Simulation summary

When the etch step *TiF + HF(g) → *TiF-F + H (on 1 O) (HF splitting its H-F bond) on TiO2(110) (rutile, fluorinated, terminal F: 5.2 nm⁻², bridging F: 5.2 nm⁻²) (surface area of 1.15 nm² per cell) is calculated with r²SCAN+rVV10 (remark: not checked against measurements; an adsorbed atom ends beneath the surface; other bonds change too; sensitive to the slab's thickness; the surface is metastable, as it has a lower form), the relative energy of the most energetically favourable product found for the same dissociation (separated reactants taken as zero, bonding possibly unlike that in the equation) is 0.07 eV.